Simulation summary

formula & space group & case & method & theoretical direct gap E$_g$,dir [eV] \\
\hline
NbK$_3$Se$_2$Te$_2$ & Fmm2 & (110) face, 20.2 Å thick & HISS & 2.327 \\
BaCaAsF & - & (101) film, about 8 Å thick (on the ordered crystal's own axes), with Cd for the outermost Ca & DFT-HSE06 & 2.036 \\